DFT results

| formula | space group | case | measured | method | remark | result |
|---|---|---|---|---|---|---|
| rhombohedral GeSi9 | R3m | Ga_Si (site 5 of 9), 1 in every 36 substituted | - | PBEsol0 | doubtful | total spin moment ms of the cell 0.000 μ_B; largest local spin magnetic moment μ_spin 0.000 μ_B |
| L10 FePt(101) slab | P4/mmm | film thickness 8.7 Å | - | PBEsol | - | electronic density of states near the Fermi level (within about 0.2 eV) 0.927 states/eV per atom; degree of spin polarisation around EF -54.75 %; largest local spin magnetic moment μ_spin 3.001 μ_B |
| tetragonal Ti4CN3 | P4/mmm | - | - | PBEsol | - | compression modulus 291 GPa |
| monoclinic Si(001) slab | C2/m | 17.3-Å-thick slab passivated with hydrogen | bulk Si (crystalline, Fd-3m): band gap 1.1 eV | PBEsol | - | theoretical band gap 0.66 eV |